DFT results

- K3BiNb2O9 in P4mm, +3.6% biaxial strain in the (001) plane: PET-OMAD-S (machine-learned potential) strain energy per atom 35.72 meV per atom, half-trace of the in-plane stress tensor (compression negative) 10.97 GPa
- Ti2Mo2CN3 in P3m1, -0.5% uniaxial strain along [0001]: PBE strain energy per atom 0.521 meV per atom, uniaxial stress (+ tensile, − compressive) -3.157 GPa
- chalcopyrite CuInSe2 in I-42d, +0.5% biaxial strain in the (001) plane: PBEsol strain energy per atom 0.194 meV per atom, half-trace of the in-plane stress tensor (compression negative) 0.299 GPa
- Cd2Zn2S3Se in P3m1, +3% biaxial strain in the (0001) plane, other dimensions held: PET-OMAD-S (machine-learned potential) strain energy per atom 16.16 meV per atom, half-trace of the in-plane stress tensor (compression negative) 3.562 GPa
- SnGe4Si in C2, +3.6% shear strain between [100] and [010]: PBEsol strain energy per atom 5.555 meV per atom, shear stress σs 2.304 GPa
- Sn3Si5 in R3m, +1.6% equibiaxial strain in (0001): MACE-MPA-0 (machine-learned potential) strain energy per atom 5.010 meV per atom, half-trace of the in-plane stress tensor (compression negative) 1.905 GPa
- KMgScN2 in P-4m2, +2.4% strain applied along the [001] axis: AM05 strain energy per atom 2.406 meV per atom, uniaxial stress (+ tensile, − compressive) 1.644 GPa
- ZrPCl in P3m1, -1.6% equibiaxial strain in (0001): LDA strain energy per atom 5.012 meV per atom, half-trace of the in-plane stress tensor (compression negative) -2.329 GPa
- BiSbTe3, 2D sheet, isotropic in-plane strain of +1.5%: LDA strain energy per atom 3.290 meV per atom, average in-plane stress σ2D (+ tensile, − compressive) 1.095 N/m
- CuInC2O6 in R-3, +2.25% equibiaxial strain in (0001): PBE strain energy per atom 5.261 meV per atom, half-trace of the in-plane stress tensor (compression negative) 3.680 GPa
- Cd3S2Se in P3m1, +1.5% biaxial strain in the (0001) plane: Stillinger-Weber (force field) strain energy per atom 4.589 meV per atom, half-trace of the in-plane stress tensor (compression negative) 1.860 GPa
- MgZn4S3Se2 in R3m, -1.6% biaxial strain in the (0001) plane: PET-MAD-S 1.6+D3(BJ) (machine-learned potential) strain energy per atom 4.629 meV per atom, half-trace of the in-plane stress tensor (compression negative) -2.235 GPa